Calculated properties

Sr2HCl2F (No. 129) by AFQMC on cohesion (against r²SCAN) → ΔE_coh (AFQMC − DFT) -0.03 eV per atom